Calculations on PdSb2O6 [P-31m, No. 162] with r2SCAN yield a bulk modulus of 140 GPa.

With r²SCAN+U ΔSCF, scaled to measurement, we obtain for Y2ZnS4 [Pnma, No. 62] an estimated energy of Ce³⁺'s lowest 4f-5d absorption of 2.56 eV.

Calculations on the (100) surface of Al2AsP [P-4m2] with r2SCAN yield a surface energy of 0.94 J/m2.

Calculations on Ba2Cu5Si4 [C2/m] with r2SCAN yield a formation energy of -0.27 eV/atom.

Calculations on RbPrCdTe3 [Cmcm, No. 63] with r²SCAN+rVV10 (remark: 4f levels left out) yield a theoretical band gap of 1.74 eV.

With r2SCAN, we obtain for bismuth tantalate [Pbcn, No. 60] a depth of the self-trapped hole's level of 0.91 eV and a hole self-trapping energy of 0.13 eV.

With r²SCAN+rVV10, we obtain for the (11-1) surface of RbEuAsSe3 [P21/c] a surface energy of 0.39 J/m2.

With r²SCAN+rVV10, we obtain for a cobalt(II) telluride(20-21) slab [P6_3/mmc, No. 194] a surface energy of 0.79 J/m2.

Calculations on ZnCoSi2O6 [C2/c, No. 15] with r²SCAN+U yield a volume of 11.0 Å³/atom.

Calculations on a LaY2Ge4(110) slab [Immm, No. 71] with r2SCAN yield a work function of 3.62 eV.

With r²SCAN+rVV10, we obtain for CaNi4Zn [P-6m2, No. 187] a largest atomic moment of 0.42 μB, a magnetisation of 0.16 T, a size of the spin polarisation at Fermi level of 62 % and a lead of parallel spins over the best other order of 8 meV per magnetic atom.

With r²SCAN+U with 1 eV on Fe, we obtain for an orthorhombic neodymium orthoferrite(121) slab (on: anion, u: Fe 1) an adsorption energy of H on an anion of -0.78 eV.